First-principles data

Formula  Space group  System  Method  Remark  Total net spin on carbon atoms [electrons]  Total net spin on phosphorus atoms [electrons]  Total net spin on silicon atoms [electrons]
4H-carborundum  P6_3mc, #186  phosphorus–vacancy complex (P_C–V_C), 4H polytype, charge 0, spin 1/2, on the hexagonal site of C and the quasi-cubic site of C, about Cs symmetry  HSE06  this charge is never the stable one  0.32  0.01  0.68